{"compound": "Nb3C2", "space_group": "Fddd", "method": "r²SCAN", "imaginary part of the interband dielectric function at 0.5 eV": 76, "imaginary part of the interband dielectric function at 0.75 eV": 38, "imaginary part of the interband dielectric function at 1 eV": 28, "imaginary part of the interband dielectric function at 1.25 eV": 27, "imaginary part of the interband dielectric function at 1.5 eV": 26, "imaginary part of the interband dielectric function at 2 eV": 22}
{"compound": "BaYMnTe4", "space_group": "P21/m, No. 11", "method": "r²SCAN+rVV10", "V_zz(Mn) [×10²¹ V/m²]": 4.87, "EFG asymmetry (Mn)": 0.23, "magnitude of e²qQ/h at the Mn site [MHz]": 38.9, "highest-frequency Mn NQR line [MHz]": 11.5}